Calculated properties

DD-RSH-CAM predicts that Rh on Cd's site in wurtzite CdSe [P63mc] has a maximum stable charge state of 1 e and a lower end of the stable charge-state range of 0.00 e.